Formula, Space group, System, Method, Result
BiSrLi, "P4/nmm, tetragonal", -, PET-MAD-S 1.6 (machine-learned potential), elastic constant C44 31.51 GPa; Voigt-Reuss-Hill Poisson ratio ν_VRH 0.156; longitudinal sound speed in the polycrystalline material 3.281 km s⁻¹; transverse acoustic velocity v_T in polycrystalline form 2.094 km s⁻¹; Debye temperature from elastic wave velocities 222.1 K
hexagonal Ga2S3, P61, "As substituting for S (site 1 of 3), 1 in 18", r2SCAN meta-GGA, ΔE_sub 1.95 eV